Computed values

CuLaAs2 [Fmm2] by DFT (r2SCAN) → D_calc 6.98 g/cm^3, energy above the convex hull of competing phases -19 meV per atom, energy of cohesion 4.38 eV/atom, electronic DOS g(EF) 0.18 per eV per atom
Mg3(BO3)2 [Pnnm] by r2SCAN+U, scaled to measurement → Eem(Mn²⁺) from r²SCAN+U 1.82 eV
hcp aluminum by DFT (r2SCAN) → net spin moment 0.00 μB per atom
AlN: AlN with 1 Ge added, and 1 Al and 2 N removed, in charge state −1, structure c160e3 by our DFT code (PBEsol) → E_rel (start = 0) -0.70 eV
YOAt [R-3m], (0001) surface by r2SCAN+rVV10 → E_vac − E_VBM (semilocal DFT) 4.89 eV, CBM depth below vacuum (semi-local functional) 3.26 eV
ZnNa2S2 [Ibam] by DFT (r2SCAN) → E_f -1.17 eV/atom
Ga3CuLu [I4mm], element: Cu, temperature: 800, vacancies: 2 by PET-MAD, by classical dynamics (remark: an upper limit) → log10 Cu self-diffusivity (or upper limit) in MD simulations with a universal machine-learned force field at T = 800 K and 2% Cu-site vacancy concentration -8.00 cm²/s
YbNiAl [P-62m] by DFT (r2SCAN) → E_f -0.48 eV/atom
Mg2AlO6P [C2/m] by DFT (r2SCAN) → E_f -2.90 eV/atom
B2 HgMg by DFT (PBE) → calculated band gap 0.00 eV [observed: band gap = 0 eV (B2, CsCl type, a metal, no gap)]
Ba4O3I2 [C222] by r2SCAN+rVV10 → net spin moment 0.00 μB per atom
Ga3InAs4 on GaAs at +0.7% strain, cation first by VASP (LAK) (remark: positive if it keeps its carrier in the second material) → conduction band edge offset -0.216 eV
Zn4P6ON12 [I-43m] by hybrid DFT (HSE06) → calculated band gap 4.64 eV
V6TlS8 [P-3] by DFT (r2SCAN) → D_calc 4.82 g/cm^3, energy above the convex hull of competing phases 3 meV per atom, energy of cohesion 4.79 eV/atom
Ta4ZrSi4 [P2_1], no spin by r2SCAN+rVV10 → calculated band gap 0.00 eV
GaAs, doped with 10^15.5 cm⁻³ Be, grown at 600 °C with anion share 0.5 by VASP (PBEsol) → log₁₀ of the hole density in cm⁻³ 16.42, solute supersaturation Δμ -1.31 eV
Pt electrode with a contact layer of Ir on −2%-strained, BO2-terminated BaZrO3 surface-modified with Ti by DFT (PBEsol) → work of separation (WoS) 3.54 J/m²
Ti2Pd2In [P4/mbm], (201) surface by RPBE → final-state energy EFS for CH4 dissociation (adjacent fragments, RPBE) 0.31 eV
ZrO2: monoclinic ZrO2 with 2 Al and 1 Cl added, and 2 Zr removed, in charge state −1, structure db5f27 by our DFT code (PBEsol) → E_rel (start = 0) -1.12 eV
(10-12)-oriented TiMg2O3 surface [P6_3/mmc] by DFT (r2SCAN) → surface energy σ 1.62 J/m²
KNO2 (potassium nitrite) [Imm2] by hybrid DFT (HSE06) → calculated minimum vertical gap between the valence and conduction bands 4.58 eV
Be2SrS3 [Cmcm] by r2SCAN+rVV10 → E_f -1.54 eV/atom
recoiling mercury atom in −1.1%-strained InAs by VASP (LDA) → displacement threshold energy 6.85 eV, threshold electron energy for displacement 438 keV, energy barrier for return 0.303 eV, relaxation volume per defect pair -18.0 Å3
TiSc [P4/mmm] by DFT (r2SCAN) → largest atom-resolved magnetic moment 1.43 μB, magnetization 0.00 T, absolute value of the spin polarization at EF 0.0 %, energy of the lowest non-ferromagnetic order relative to the ferromagnetic state -150 meV per magnetic atom